crystal & theory & remark & separation work [J m-2] \\
\hline
fcc Rh Σ3 (55-7)/(-1-13) [1-10] asymmetric tilt grain boundary & DFT (r2SCAN) & not checked against measurements & 3.95 \\
the Σ73 (661)[1-10] symmetric tilt grain boundary in fcc Cu & RPBE & not checked against measurements & 2.13 \\
Σ73 (11 -3 4)[11-2] symmetric tilt grain boundary in bcc Mo & RPBE & not checked against measurements & 3.89 \\